{"formula": "α-gallium nitride", "case": "Al–vacancy complex (Al_Ga–V_Ga), charge -2, spin 1/2, about C1 symmetry, nucleus: Ga with 4 N at 1.94 to 1.96 Å, 4.74 Å from the atom with the most spin", "xc": "PBEsol on HSE06 geometries", "nuclear quadrupole coupling constant (NQCC) of gallium-69 [MHz]": 3.13, "atomic spin population (Voronoi partitioning) [electrons]": 0.003}